1. Pd$_6$Sb$_2$P (space group P$\bar{6}$2m), (10$\bar{1}$0) surface, 18.0 Å thick film: PET-MAD-S 1.6 (machine-learned potential) surface energy 0.92 J/m^2
2. Zr2MnRh (space group P4/mmm), (110) surface, 4.5 Å film: DFT (r2SCAN) (remark: doubtful: a missing or small moment may come from starting with too little spin, or none) surface energy 2.00 J/m^2